Computed values

| Compound | System | Theory | Remark | Minimum bond distance r_min(Co–Co) [Å] | Co-Co bond length (max) [Å] | Bond length between surface Co and adsorbate Cl [Å] | Bond length between surface Co and adsorbate Mo [Å] |
|---|---|---|---|---|---|---|---|
| bare (0001)-oriented cobalt surface | surface Co atom (bonded to 9 Co, and to Cl and Mo of the adsorbate; 0.2 Å above the adsorbate-free surface's top heavy atom) beside reacted MoOCl4 (split into Cl2MoO (on Co) and 2 × Cl (on Co)), 1.19 nm⁻² coverage | r2SCAN+rVV10 | other products may be lower | 2.46 | 2.54 | 2.38 | 2.74 |